Computed values

gas-phase dissociative electron attachment e⁻ + WO2(NEtMe)2 → WO2(NEtMe) + NEtMe⁻; ωB97M-V//ωB97X-D3(BJ) (remark: not checked against measurements); thermochemical threshold energy at 0 K 3.22 eV
gas-phase OH⁺ formation via e⁻ + PO(OH)2 → PO(OH) + OH⁺ + 2e⁻; PBE0-D3(BJ)//ωB97X-D3(BJ) (remark: not checked against measurements); thermochemical threshold energy at 0 K 15.45 eV
B-doped Si3Ge (P-4m2, 3.12% of Ge sites substituted, 3.8×10²⁰ cm⁻³), ordered alloy, periodic dopants in charge state q = 0, undoped lattice parameters from r2SCAN, w/o SOC; r²SCAN (remark: the same calculation in HSE06 missed its lab check); calculated change in the band gap (undoped host with as many holes in jellium) 0.008 eV; optical effective mass (undoped host with as many holes in jellium) 0.324 m_e; unscreened plasma energy (undoped host with as many holes in jellium) 1.27 eV
H interstitial in amorphous In-Ga-Zn-O (In:Ga:Zn = 5:1:3), charge +1, as a hydroxyl whose O is bonded to Zn at 2.20 Å, In at 2.25 Å, In at 2.32 Å, In at 2.46 Å, with the next O 2.03 Å from H; r²SCAN (remark: a learned potential made the glass; this method's wavenumbers just missed their lab check); harmonic O-H stretch wavenumber 3544 cm-1; O-H bond length 0.975 Å; Bader charge of H 0.59 e
Si(100)-p(2×2) + 3.4 HBr/nm², adsorbed on the bare buckled-dimer surface, simulation cell with a 1.18 nm² cross-section parallel to the surface; rev-vdW-DF2//r2SCAN+rVV10 (remark: r2SCAN+rVV10 missed its lab check on level shifts); shift of the vacuum level from the unmodified surface (against the potential deep in the slab) 0.28 eV
clean NiSi(010) slab (Miller indices referred to the Pnma cell with b shortest), W atom (bonded to 6 F, and to Si of the surface) of intact adsorbed WF6, coverage 0.89 × 10¹⁴ cm⁻²; r2SCAN+rVV10 (remark: the thin slab distorts; the surface is metastable, as it has a lower form; partly dissociated, with a bond stretched by over 18%; at best metastable, as a reacted form is lower); shortest bond length W-F 1.83 Å; longest bond length W-F 2.25 Å; bond length W-Si (to the surface) 2.61 Å; height above the adsorbate-free surface's top heavy atom 2.6 Å
second intermediate in the aqueous cleavage of the Si-O bond of Si(OSiH3)2(CH3)-OSiH3 (a cluster model of a low-k organosilicate) by HF with HCl, 3 further explicit waters, etchant at 1 mol/L, its parts already together, associative path; at this point: adduct; ωB97M-V/SMD//B3LYP-D4; Si-O Wiberg bond order (bond to the leaving group) 0.30; intrinsic atomic orbital charge on the central Si 1.82 e; intrinsic atomic orbital charge on the leaving O -0.85 e; Si-F Wiberg bond order (new bond) 0.52
orthorhombic NbNiAs2 [Pnma, no. 62], geometry optimized at the r²SCAN level, axis convention b < a < c; LAK; ballistic conductance per area (across the (001) plane) 0.260 ×10¹⁵ S/m²; ballistic conductance per area (across the (100) plane) 0.306 ×10¹⁵ S/m²; ballistic conductance per area (across the (010) plane) 0.330 ×10¹⁵ S/m²; ballistic conductance per area (across the (110) plane) 0.324 ×10¹⁵ S/m²; ballistic conductance per area (across the (101) plane) 0.303 ×10¹⁵ S/m²; ballistic conductance per area (across the (011) plane) 0.326 ×10¹⁵ S/m²
the reaction WBr* → W* + Br* on W(110); harmonic transition-state theory on rev-vdW-DF2 (remark: this method missed its lab check on barriers); log10 of the forward rate constant in s⁻¹ (200 °C) 10.0; log10 of the forward rate constant in s⁻¹ (300 °C) 10.4; log10 of the forward rate constant in s⁻¹ (400 °C) 10.7; log10 of the backward rate constant in s⁻¹ (300 °C, per site at unit coverages) 8.9
one In atom on suspended single-layer 1H-WSe2 with a vacancy cluster of one W plus its six nearest-neighbour Se atoms, adsorption minimum, periodically repeated 74-atom sheet; HSE06+rVV10 on r2SCAN+rVV10 geometries; highest filled level relative to the vacuum (on the atom's side) -5.52 eV; lowest empty level relative to the vacuum (on the atom's side) -4.96 eV
model SiOCH: methylated a-SiO2, 2.8 Si-CH3 nm⁻², 1.4 OH nm⁻², reaction O-H* + Hf(MeCp)2Me(OMe) → O-Hf(MeCp)2(OMe)* + CH4 (Hf(MeCp)2Me(OMe) = methoxo(methyl)bis(methylcyclopentadienyl)hafnium), cell footprint 1.45 nm²; r2SCAN+rVV10 (remark: not checked against measurements; one patch of a glass that a learned potential made; the slab may have a lower form); reaction energy (from the separated reactants to the adsorbed products) -2.66 eV; reaction energy (from the separated reactants to the separated products) -2.48 eV; desorption energy of the gaseous product 0.18 eV
bilayer of MoSSe (S-Mo-Se from the bottom) in AbA AbA stacking, stacking written from the bottom layer up, anion sites capitalized; rev-vdW-DF2 (remark: not checked against measurements; sensitive to the choice of valence shells); energy relative to AbA BcB stacking 77.79 meV per unit cell; interlayer spacing between the facing atomic planes 3.701 Å
substitutional Si on the Ni site at the NiAl(110)/Ru(0001) coincidence interface, solute coverage 1 atom per 0.93 nm², 8:15 coincidence cell, 30° rotation, Ru strained -0.2% and -2.2%; GGA-PBEsol (remark: not checked against measurements; an idealized interface, with no sites tried inside the Ru); segregation energy from a substitutional site in bulk NiAl (negative if bound) (most stable site) -1.91 eV
amorphous HfO2 with 6.7 OH/nm², reaction O-H* + O-Hf(NEtMe)3* → (O)2Hf(NEtMe)2* + HNEtMe (later ligand exchange; following O-H* + Hf(NEtMe)4 → O-Hf(NEtMe)3* + HNEtMe; the grafted Hf is bonded to two O and one OH of the surface), cell cross-section 1.19 nm² parallel to the surface; ωB97M-V//r2SCAN+rVV10 (remark: r2SCAN+rVV10 missed its lab check on barriers; one patch of a glass that a learned potential made; other bonds change too); overall barrier (largest rise from any state to a later one, desorption included) 1.16 eV
elementary step CH3C(CH3)NCCHN* → CH3C(CH2)NCCHN* + H* at the Co/Si-terminated (100) surface of CoSi; r2SCAN+rVV10//rev-vdW-DF2 (remark: not checked against measurements; the slab's lower magnetic state isn't used); reaction energy (each species adsorbed separately) 0.13 eV
gaseous Cu(acac)(OH2), name: (acetylacetonato)(aqua)copper; B2GP-PLYP-D3(BJ)//ωB97X-D3(BJ) (remark: not checked against measurements; the double hybrid and the other functionals disagree; a structure keeps a stray imaginary mode); adiabatic ionization energy 7.36 eV
fluorinated α-Al2O3(1-102), with 8.2 terminal F and 8.2 bridging F per nm², recoil ejection of F from the surface, one trajectory with 8.636 eV imparted along the outward normal to F lying 0.01 Å below the uppermost atom and held to the surface by 1 F-Al bond, 1.22 nm² surface cell at 0 K; r2SCAN molecular dynamics; kinetic energy of the F along the normal (at 6 fs) 6.66 eV; kinetic energy of the F along the normal (at 13.19 fs) 4.25 eV; kinetic energy of the F along the normal (at 20.64 fs) 2.69 eV; kinetic energy of the F along the normal (at 32 fs) 1.62 eV; kinetic energy of the F along the normal (at 46.33 fs) 1.05 eV; kinetic energy of the F along the normal (at 63.42 fs) 0.79 eV
4H-SiC, Li_C, 4H structure, lithium relaxes away from the quasi-cubic carbon site to resemble an interstitial next to a vacancy, net charge -1, ignoring scattering by free carriers, mean over all directions; PBEsol (partly with r2SCAN force constants) + T-matrix and Boltzmann transport (remark: the same calculation in r2SCAN missed its lab check on dopants that give free carriers; the defect's scattering is probably a little low; from a small supercell, whose images affect the defect strongly); lattice thermal conductivity at 300 K (1e17 defects/cm³) 424 W/(m K); lattice thermal conductivity at 300 K (1e18 defects/cm³) 414 W/(m K); lattice thermal conductivity at 300 K (1e19 defects/cm³) 342 W/(m K); lattice thermal conductivity at 300 K (1e20 defects/cm³) 181 W/(m K)
gas-phase reaction e + BOF → BF + O⁺ + 2e; CCSD(T)//ωB97X-D3(BJ) (remark: not checked against measurements); thermochemical threshold energy at 0 K 20.79 eV
molybdenite (MoS2) [P63/mmc, no. 194], Si_S; r2SCAN+rVV10; Bader charge of the Si atom (defect charge 0) 0.19 e; Bader charge of the Si atom (defect charge -1) 0.15 e; Bader charge of the Si atom (defect charge -2) 0.04 e
Si-N bond breaking by H2O (HF-assisted, aqueous, Si3N4 cluster model SiF3-N(SiH3)2), 3 additional explicit water molecules, 1 M etchant, associative mechanism; r2SCAN-D4/SMD//B3LYP-D4 (remark: this method missed its lab check; a structure keeps a stray imaginary mode); Gibbs energy of the third intermediate relative to the separated reactants (adduct, 25 °C) -30.5 kJ/mol
tetragonal Hf2GaSb3 [P-4m2, no. 115], structure optimized with r2SCAN; r2SCAN + Boltzmann transport with a constant mean free path (remark: not checked against measurements); transverse orbital magnetoresistance Δρ/ρ (averaged over three axes, with field times mean free path at 100 T nm) 1.0 %; transverse orbital magnetoresistance Δρ/ρ (averaged over three axes, with field times mean free path at 1000 T nm) 48 %; longitudinal orbital magnetoresistance Δρ/ρ (averaged over three axes, with field times mean free path at 100 T nm) 0.34 %; longitudinal orbital magnetoresistance Δρ/ρ (averaged over three axes, with field times mean free path at 1000 T nm) 13 %
cassiterite (SnO2), P_i, chemical potentials referenced to the elemental phases; HSE (remark: a lower state may be missing; not checked against measurements); formation energy with Fermi level at valence band top (charge +3) -5.08 eV
the gas-phase dissociation CoCl2(OH) → CoCl2 + OH; PBE0-D3(BJ)//ωB97X-D3(BJ) (remark: not checked against measurements); bond dissociation energy at 0 K 1.95 eV